{"compound": "Co native oxide surface model: wurtzite CoO(0001), 5.7 OH/nm², all bridging", "system": "reaction C2H5O* → C2H4O + H* at a full inhibitor layer of ethanol (bound by EtOH + OH* → C2H5O* + H2O; 5.7 per nm²), simulation cell cross-section 1.40 nm²", "method": "r²SCAN+rVV10", "remark": "an unconfirmed saddle; the saddle may be that of another motion", "dTS(C–H) of the bond cleaved in the reaction [angstrom]": 2.41, "O-Co interatomic distance at the TS geometry (min. of 3 bonds broken in the reaction) [angstrom]": 2.03, "longest of the 3 scissile O–Co bond lengths in the TS geometry [angstrom]": 3.46, "lower bound on the saddle-point imaginary frequency [1/cm]": 107}
{"compound": "bare cubic TaN(100), distorted", "system": "reaction Hf(OiPr)4 → C12H27HfO4* + H* (by C-H scission, on the surface's metal atoms; Hf(OiPr)4 = tetraisopropoxohafnium), simulation cell cross-section 1.54 nm²", "method": "r²SCAN+rVV10", "remark": "a structure isn't fully relaxed; the ideal slab's distortion is peculiar to this cell", "dTS(C–H) of the bond cleaved in the reaction [angstrom]": 1.56, "lower bound on the saddle-point imaginary frequency [1/cm]": 994, "ZPE correction to the transition-state energy, relative to the separated reactants [eV]": -0.11}
{"compound": "bare Co(0001) surface", "system": "reaction Hf(NEtMe)4 → C12H31HfN4* + H* (by C-H scission; Hf(NEtMe)4 = tetrakis(ethylmethylamido)hafnium), simulation cell cross-section 1.47 nm²", "method": "r²SCAN+rVV10", "dTS(C–H) of the bond cleaved in the reaction [angstrom]": 1.56, "lower bound on the saddle-point imaginary frequency [1/cm]": 943, "ZPE correction to the transition-state energy, relative to the separated reactants [eV]": -0.14}
{"compound": "TiN (100), bare", "system": "reaction MoO2(acac)2 → C10H13MoO6* + H* (by C-H scission, on the surface's metal atoms; MoO2(acac)2 = bis(acetylacetonato)dioxomolybdenum), simulation cell cross-section 1.78 nm²", "method": "r²SCAN+rVV10", "remark": "crowded by its periodic images", "dTS(C–H) of the bond cleaved in the reaction [angstrom]": 1.64, "lower bound on the saddle-point imaginary frequency [1/cm]": 1113, "ZPE correction to the transition-state energy, relative to the separated reactants [eV]": -0.17}